Calculated properties

Formula; Space group; Theory; c_V(298 K) [J/(g K)]
Ge1 Mg6 O8; Fm3̄m; DFT-r2SCAN; 0.781
As2 Ru3 Ti2; R3m; DFT-r2SCAN; 0.292
PbFeP2O7; P21/c; r²SCAN+U; 0.424
Fr2Ti2O5; C2/m; r²SCAN+U; 0.289
Bi1 Ca3 Cl3 O3; Pnma; DFT-r2SCAN; 0.453
H1 I1 K2; Pnma; r²SCAN+rVV10; 0.417
C6 F1 Li3 N6 O6 Sr2; P6₃/m; DFT-r2SCAN; 0.739
Ba1 P2 Sr1 Zn1; Cmc2₁; r²SCAN+rVV10; 0.334
Ca1 Fe1 O8 P2 Sr1; P1̄; r²SCAN+U; 0.599
O13 Sc2 Zr5; R3; DFT-r2SCAN; 0.502
Cu2 K1 S4 V1; Ama2; DFT-r2SCAN; 0.516
N2 O3 Zr3; Cm; DFT-r2SCAN; 0.429
Au2 F8 Zn1; P2₁/c; DFT-r2SCAN; 0.375
NH3BH3; Cmc21; r²SCAN+rVV10; 2.21
alpha-Zn₃(BO₃)(PO₄); -; DFT-r2SCAN; 0.575
arsenopyrite-type FeAsTe; -; DFT-r2SCAN; 0.265
F4 In1 V1; C2/c; r²SCAN+U; 0.534
GeO2; I-42d; DFT-r2SCAN; 0.498
Ba2 Ge1 Se4; Ama2; r²SCAN+rVV10; 0.253
B13 C2 Li1; Imma; DFT-r2SCAN; 1.04
Ag1 Cu1 La2 O2 Te2; P4̄m2; DFT-r2SCAN; 0.252
Cu1 S7 Si1 Y3; P6₃; DFT-r2SCAN; 0.456
RbTlMgF4; I4mm; DFT-r2SCAN; 0.402
Ag1 Al1 P2 S6; C2; r²SCAN+rVV10; 0.544
melilite-type Er₂Be₂GeO₇; -; DFT-r2SCAN; 0.377
Mg1 O6 Pt1 Sc2; R3̄; DFT-r2SCAN; 0.456
C1 Ca1 Cs1 F1 O3; P6̄2m; DFT-r2SCAN; 0.507
LaMnSbO; P4/nmm; DFT-r2SCAN; 0.277
AgNiInF6; P-31c; r²SCAN+U; 0.492
Ca3 P1 Sb1; Pnma; r²SCAN+rVV10; 0.429
Cd1 Na2 S1 Te1; P3m1; r²SCAN+rVV10; 0.374
Ho1 Li1 O2; P2₁/c; DFT-r2SCAN; 0.385